{"compound": "hydroxylated (101) face of α-cristobalite SiO2 with 4.9 OH nm⁻² present as single silanols", "system": "band of the antisymmetric C-H stretch of CH3 bonded to N (the 2nd highest in wavenumber of 3 such; 4 modes per cell) at the reacting site after the step O-H* + Hf(NEtMe)4 → O-Hf(NEtMe)3* + HNEtMe, simulation cell of 1.6 nm²", "method": "rev-vdW-DF2", "remark": "the product may have lower forms", "mean bond length ⟨r⟩ of the stretching bonds [Å]": 1.106}
{"compound": "Si(001)(2×1)-Cl", "system": "band of the Ge-Si stretch of Si bonded to three Cl and Ge (mixed with the skeletal bend at Si bonded to three Cl and Ge; symmetric Si-Cl stretch of Cl bonded to Si; one mode per cell) at the reacting site after the step SiCl2(g) + Cl* → SiCl3* (at a surface Ge atom next to Si), simulation cell of 2.4 nm²", "method": "r2SCAN+rVV10", "remark": "the product may have lower forms", "mean bond length ⟨r⟩ of the stretching bonds [Å]": 2.391, "longitudinal Cartesian force constant between the bonded atoms [eV/Å²]": 8.3, "contribution of the assigned motion to the band [%]": 41}
{"compound": "2×1-reconstructed (100) face of germanium with each row consisting of identically oriented OH–Ge–Ge–H dimers", "system": "band of the symmetric C-H stretch of CH3 bonded to N (mixed with the C-H stretch of CH2 bonded to C and N; 3 modes per cell) at the reacting site after the step O-H* + Hf(NEtMe)4 → O-Hf(NEtMe)3* + HNEtMe, simulation cell of 1.3 nm²", "method": "r2SCAN+rVV10", "remark": "the product may have lower forms", "mean bond length ⟨r⟩ of the stretching bonds [Å]": 1.101, "longitudinal Cartesian force constant between the bonded atoms [eV/Å²]": 27.4, "contribution of the assigned motion to the band [%]": 74}
{"compound": "clean Si0.25Ge0.75(001)-2×1", "system": "band of the symmetric Si-Cl stretch of Cl bonded to Si (mixed with the Si-Si stretch of SiH bonded to two Cl and Si; one mode per cell) at the reacting site after the step SiH2Cl2(g) → SiHCl2* + H* (at the two atoms of one dimer (bare Si and bare Si)), simulation cell of 2.5 nm²", "method": "r2SCAN+rVV10", "remark": "the product may have lower forms", "mean bond length ⟨r⟩ of the stretching bonds [Å]": 2.056, "longitudinal Cartesian force constant between the bonded atoms [eV/Å²]": 14.4, "contribution of the assigned motion to the band [%]": 50}
{"compound": "pristine Ru(0001)", "system": "band of the symmetric Ru-O stretch of OH bonded to three Ru (mixed with the skeletal bend at Ru bonded to O and 9 Ru; one mode per cell) at the reacting site after the step H2O → OH* + H* (H2O dissociates at a bond to H), simulation cell of 1.0 nm²", "method": "rev-vdW-DF2", "remark": "the product may have lower forms", "mean bond length ⟨r⟩ of the stretching bonds [Å]": 2.177}
{"compound": "hydroxylated MgO(111), with 13.1 bridging OH per nm²", "system": "band of the O-H stretch of OH bonded to three Mg (6 modes per cell) at the reacting site before the step O-H* + HfCl4 → O-HfCl3* + HCl, simulation cell of 0.9 nm²", "method": "r2SCAN+rVV10", "mean bond length ⟨r⟩ of the stretching bonds [Å]": 0.954, "longitudinal Cartesian force constant between the bonded atoms [eV/Å²]": 52.6}
{"compound": "β-Si3N4(0001) with 6.0 NH2 and 6.0 NH per nm²", "system": "band of the antisymmetric N-H stretch of weakly hydrogen-bonded NH2 bonded to Si (2 modes per cell) at the reacting site after the step N-MoF5* + N2H4 → N-MoF4(NHNH2)* + HF (earlier: MoF6 binds at N-H and loses F as HF; one surface proton had also moved), 1.5 nm² cell", "method": "rev-vdW-DF2", "remark": "the product may have lower forms", "mean bond length ⟨r⟩ of the stretching bonds [Å]": 1.021}
{"compound": "OH-covered monoclinic HfO2(-111) (2.3 terminal OH nm⁻², 2.3 bridging OH nm⁻²)", "system": "band of the C-O stretch of CO bonded to Mo (the higher in wavenumber of 2 such; one mode per cell) at the reacting site after the step Mo(CO)6 → Mo(CO)5* + CO, simulation cell of 1.3 nm²", "method": "r2SCAN+rVV10", "remark": "the product may have lower forms", "mean bond length ⟨r⟩ of the stretching bonds [Å]": 1.145, "longitudinal Cartesian force constant between the bonded atoms [eV/Å²]": 104.3}
{"compound": "pristine Cu(111)", "system": "band of the symmetric C-H stretch of CH2 bonded to C and S (one mode per cell) at the reacting site after the step EtSH → SEt* + H* (EtSH dissociates at a bond to H), simulation cell of 0.9 nm²", "method": "r2SCAN+rVV10", "remark": "the product may have lower forms", "mean bond length ⟨r⟩ of the stretching bonds [Å]": 1.096, "longitudinal Cartesian force constant between the bonded atoms [eV/Å²]": 28.9}
{"compound": "hydroxylated (0001) surface of α-Al2O3 at a bridging OH coverage of 15.3 nm⁻²", "system": "band of the O-H stretch of weakly hydrogen-bonded OH bonded to two Al (mixed with the O-H stretch of OH bonded to two Al; one mode per cell) at the reacting site after the step O-H* + SiH2Cl2 → O-SiH2Cl* + HCl, simulation cell of 1.4 nm²", "method": "GGA-PBEsol", "remark": "the product may have lower forms", "mean bond length ⟨r⟩ of the stretching bonds [Å]": 0.973}
{"compound": "hydroxylated (111) surface of bixbyite In2O3 with a bridging OH density of 3.4 nm⁻²", "system": "band of the O-H stretch of OH bonded to three In (3 modes per cell), simulation cell of 1.8 nm²", "method": "GGA-PBEsol", "mean bond length ⟨r⟩ of the stretching bonds [Å]": 0.974}
{"compound": "hydroxylated wurtzite ZnO(10-10), with 3.0 terminal OH, 3.0 bridging OH and 3.0 H2O per nm²", "system": "band of the Zn-O stretch of OH2 bonded to Zn (mixed with the skeletal bend at Zn bonded to four O; 4 modes per cell), 1.3 nm² cell", "method": "r2SCAN+rVV10", "mean bond length ⟨r⟩ of the stretching bonds [Å]": 2.022, "longitudinal Cartesian force constant between the bonded atoms [eV/Å²]": 4.5, "contribution of the assigned motion to the band [%]": 53}
{"compound": "hydroxylated β-Ga2O3(010), with 5.8 terminal OH and 5.8 bridging OH per nm²", "system": "band of the O-H stretch of hydrogen-bonded OH bonded to two Ga (the 4th highest in wavenumber of 4 such; 2 modes per cell), 1.4 nm² cell", "method": "GGA-PBEsol", "mean bond length ⟨r⟩ of the stretching bonds [Å]": 1.060}
{"compound": "Si0.5Ge0.5(100)-(2×1) with the single dangling bond of every dimer atom passivated by H", "system": "band of the Mo-Cl stretch of Cl bonded to Mo (mixed with the skeletal bend at Mo bonded to Cl, two O and Si; one mode per cell) at the reacting site after the step Si-H* + MoO2Cl2 → Si-MoO2Cl* + HCl, simulation cell of 1.2 nm²", "method": "GGA-PBEsol", "remark": "one random arrangement of the alloy; the product may have lower forms", "mean bond length ⟨r⟩ of the stretching bonds [Å]": 2.258}
{"compound": "clean Si0.75Ge0.25(001)-2×1", "system": "band of the Si-Si stretch of SiH2 bonded to two Si (mixed with the motion of the slab's own bonds; Si-Si stretch of SiH2 bonded to Si; one mode per cell) at the reacting site after the step Si2H6(g) → Si2H5* + H* (at the two atoms of one dimer (bare Si and bare Si)), simulation cell of 2.4 nm²", "method": "r2SCAN+rVV10", "remark": "the product may have lower forms", "mean bond length ⟨r⟩ of the stretching bonds [Å]": 2.342, "longitudinal Cartesian force constant between the bonded atoms [eV/Å²]": 8.6, "contribution of the assigned motion to the band [%]": 55}
{"compound": "NH2/H-terminated AlN(10-10) (one NH2 on each surface Al, one H on each surface N)", "system": "band of the antisymmetric N-H stretch of NH2 bonded to Al and Hf (one mode per cell) at the reacting site after the step N-H* + HfCl4 → N-HfCl3* + HCl, simulation cell of 0.9 nm²", "method": "GGA-PBEsol", "remark": "the product may have lower forms", "mean bond length ⟨r⟩ of the stretching bonds [Å]": 1.031}
{"compound": "OH-terminated 4H-SiC(0001) (one OH per surface Si atom)", "system": "band of the antisymmetric Si-O stretch of O bonded to two Si (one mode per cell) at the reacting site after the step O-H* + SiMe3(NMe2) → O-SiMe3* + HNMe2, simulation cell of 1.0 nm²", "method": "r2SCAN+rVV10", "remark": "an idealized termination; the product may have lower forms", "mean bond length ⟨r⟩ of the stretching bonds [Å]": 1.650, "longitudinal Cartesian force constant between the bonded atoms [eV/Å²]": 21.4, "contribution of the assigned motion to the band [%]": 78}
{"compound": "clean GaN(10-10)", "system": "band of the O-H stretch of OH bonded to Ga (one mode per cell) at the reacting site after the step H2O(g) → OH* + H* (at two bonded surface atoms (bare Ga and bare N)), simulation cell of 1.3 nm²", "method": "GGA-PBEsol", "remark": "the product may have lower forms", "mean bond length ⟨r⟩ of the stretching bonds [Å]": 0.978}